DFT results

Calculations on WAu4O5 (I4) with r²SCAN+U yield a bulk modulus of 135 GPa.

Calculations on MgSi10C10 (P3m1) with PBEsol yield a bulk modulus of 203 GPa.

Calculations on Sc2ReRu (Fm-3m) with r2SCAN yield a bulk modulus of 153 GPa.

With r2SCAN, we obtain for AlCo3FeSi (P3m1) a bulk modulus of 220 GPa.